First-principles data

Zr$_4$V$_2$Zn$_3$C$_3$ (C2/c, No. 15) was studied in r2SCAN, where its N(E$_F$) equals 0.47 per eV per atom.
Sc2ZrAgO (P4/mmm) was studied in r2SCAN, where its magnitude of the Zr quadrupole coupling constant equals 7.72 MHz, its max. NQR freq. (Zr) equals 2.32 MHz, its EFG V$_{zz}$ (Ag) equals 3.50 ×10²¹ V/m², its asymmetry parameter η of the Ag EFG tensor equals 0.00, its EFG V$_{zz}$ (O) equals 0.18 ×10²¹ V/m² and its asymmetry parameter η of the O EFG tensor equals 0.00.
Within r²SCAN + SOC, C$_{26}$H$_{26}$BrN$_3$O$_3$ (P1, No. 1) is found to have a valence-band spin-splitting energy of 1 meV and a CB spin splitting of 0.00 meV.
TiV$_3$Al$_2$C$_2$ (P3m1, No. 156) was studied in r2SCAN, where its Bader volume averaged over Ti sites equals 9.8 Å^3, its Bader volume averaged over V sites equals 10.3 Å^3, its Bader volume averaged over Al sites equals 17.9 Å^3 and its Bader volume averaged over C sites equals 10.9 Å^3.
Within r2SCAN, La6Au2CO (P21/c) is found to have a stiffness coefficient c$_{46}$ of 1.5 GPa.
Be$_2$Br$_3$Cl (Cm, No. 8) was studied in r²SCAN+rVV10 shifted to the HSE06 gap, where its refractive index in the long-wavelength limit equals 1.76, its clamped-ion dielectric permittivity ε(∞) equals 3.08, its refractive index at a wavelength of 589 nm equals 1.78, its zero-frequency electronic birefringence Δn(0) equals 0.062, its optical birefringence at 589 nm equals 0.066 and its V$_d$ equals 46.
MgIrP (P2$_1$/c, No. 14) was studied in HSE06, where its calculated electronic band gap equals 0.00 eV.
Within r2SCAN, Li$_3$MnV$_2$Se$_6$ (C2/m, No. 12) is found to have an EFG V$_{zz}$ (Mn) of -0.66 ×10²¹ V/m², an asymmetry parameter η of the Mn EFG tensor of 0.75, a magnitude of the Mn quadrupole coupling constant of 5.23 MHz, a max. NQR freq. (Mn) of 1.44 MHz, an EFG V$_{zz}$ (V) of 3.23 ×10²¹ V/m² and an asymmetry parameter η of the V EFG tensor of 0.31.
Within r2SCAN, BaPd4SbAs2 (P4/mmm) is found to have a Fermi-level density of states g(E$_F$) in the presence of SOC of 0.47 per eV per atom.
LaRu2B2 (I4/mmm) was studied in r2SCAN, where its CIELAB lightness L* equals 70, its a* (CIELAB colour) equals -1, its CIELAB yellow-blue coordinate b* equals 2 and its metric chroma C*$_{ab}$ equals 3.
TiNiPd$_6$ (P4/mmm, No. 123) was studied in r2SCAN, where its d$_{NN}$(Pd–Pd) equals 2.73 Å, its closest Ti–Pd contact distance equals 2.73 Å and its closest Ni–Pd contact distance equals 2.74 Å.
Within r2SCAN, Zr$_2$Rh$_4$Ir$_2$B (I4/mmm, No. 139) is found to have a Zr-4d N(E$_F$) per eV per Zr atom of 0.12, a Rh-4d N(E$_F$) per eV per Rh atom of 0.76, an Ir-5d N(E$_F$) per eV per Ir atom of 0.66 and a B-2p N(E$_F$) per eV per B atom of 0.082.